DFT results

Calculations on Fe1 Sb1 Zr1 (112̄0) (space group P6₃mc, No. 186) (film thickness 8.6 Å) with HSE06 yield a mean density of states in a window of roughly ±0.2 eV centred on EF of 0.363 states/eV per atom, a spin polarization ratio near the Fermi energy of 20.78 % and a highest spin moment of any atom of 2.950 μB.
Calculations on Ge3 Ir1 Sr1 (100) (space group I4mm, No. 107) (film thickness 11.1 Å) with PBEsol yield a mean density of states in a window of roughly ±0.2 eV centred on EF of 0.417 states/eV per atom.
With optB88-vdW, we obtain for Au1 Ga3 Rh1 (110) (space group C2/m, No. 12) (film thickness 4.4 Å) a mean density of states in a window of roughly ±0.2 eV centred on EF of 0.395 states/eV per atom.
Calculations on a slab model of the (0001) surface of Sn2 V1 (thickness ~7 Å, Ge replacing the outermost Sn atoms) with HSE06 (remark: doubtful: the run may have ended in a false, metastable or unconverged electronic or spin state) yield a mean density of states in a window of roughly ±0.2 eV centred on EF of 0.384 states/eV per atom, a spin polarization ratio near the Fermi energy of -22.44 % and a highest spin moment of any atom of 2.749 μB.
With HSE06, we obtain for a (100) film of CaZn2GaAl (about 10 Å thick ({100} on the underlying tetragonal axes), with Sn for the outermost Al) a mean density of states in a window of roughly ±0.2 eV centred on EF of 0.331 states/eV per atom.
With GAM, we obtain for Ag1 Ca2 (101̄0) (space group P6̄2m, No. 189) (film thickness 14.1 Å) (remark: doubtful) a mean density of states in a window of roughly ±0.2 eV centred on EF of 0.858 states/eV per atom.
With PBEsol, we obtain for the (110) surface of Co2NiAg (space group P4mm) (3.7 Å film) a mean density of states in a window of roughly ±0.2 eV centred on EF of 1.165 states/eV per atom, a spin polarization ratio near the Fermi energy of -67.33 % and a highest spin moment of any atom of 1.831 μB.
Calculations on a slab model of the (110) surface of Cu1 Ir1 (thickness ≈ 8 Å, indexed as {110} in the underlying tetragonal cell, Ag substituted for the outermost Cu) with LDA yield a mean density of states in a window of roughly ±0.2 eV centred on EF of 1.064 states/eV per atom.
Calculations on Au2 Mg1 Mn1 (space group Fm3̄m, No. 225) with HSE06 yield a mean density of states in a window of roughly ±0.2 eV centred on EF of 0.291 states/eV per atom, a spin polarization ratio near the Fermi energy of -20.81 % and a highest spin moment of any atom of 4.535 μB.
With r2SCAN, we obtain for Fe2 Si2 Th1 (100) (space group I4/mmm, No. 139) (film thickness 4.0 Å) a mean density of states in a window of roughly ±0.2 eV centred on EF of 0.583 states/eV per atom, a spin polarization ratio near the Fermi energy of 2.10 % and a highest spin moment of any atom of 1.622 μB.
Calculations on Ge2 Ni2 Zr1 (100) (space group I4/mmm, No. 139) (film thickness 7.6 Å) with HSE06 yield a mean density of states in a window of roughly ±0.2 eV centred on EF of 0.578 states/eV per atom.
Calculations on As1 Ba1 Pt3 (100) (space group Cmcm, No. 63) (film thickness 12.7 Å) with HSE12s yield a mean density of states in a window of roughly ±0.2 eV centred on EF of 0.236 states/eV per atom.